Computed values

2H-WS2 (P63/mmc) (+1% uniaxial strain along [11-20]) was studied in r2SCAN+D3(BJ), where its average transverse strain equals -0.177 %.
In3NAs2 (P3m1) (+3% strain applied along the [0001] axis) was studied in GGA-PBEsol, where its average transverse strain equals -0.851 %.
Within r²SCAN, Th2N2Se (P-3m1) (+2% strain applied along the [1-100] axis) is found to have an average transverse strain of -0.611 %.
Within r²SCAN, Ba2Y2LiAg3 (I4mm) (-1.5% strain applied along the [001] axis) is found to have an average transverse strain of 0.447 %.
Within r²SCAN, In4Bi (P-3m1) (-0.8% strain applied along the [1-100] axis) is found to have an average transverse strain of 0.366 %.
Within r²SCAN, anatase TiO2 (I41/amd) (+0.5% strain applied along the [110] axis) is found to have an average transverse strain of -0.208 %.
Cd3HgS2Te2 (P3m1) (+1% strain applied along the [0001] axis) was studied in r²SCAN, where its average transverse strain equals -0.306 %.
LiSr2AgO4 (P4/mmm) (+3% strain applied along the [001] axis) was studied in HSE, where its average transverse strain equals -0.286 %.
3R-MoSe2 (R3m) (-0.8% uniaxial strain along [0001]) was studied in r2SCAN+D3(BJ), where its average transverse strain equals 0.051 %.
Within r²SCAN, w-BAs (-4.5% strain applied along the [0001] axis) is found to have an average transverse strain of 0.316 %.
calcite-type GaBO3 (-0.8% strain applied along the [0001] axis) was studied in GGA-PBEsol, where its average transverse strain equals 0.150 %.
Within r²SCAN, W8Hg (I4/mmm) (+3.6% strain applied along the [001] axis) is found to have an average transverse strain of -1.177 %.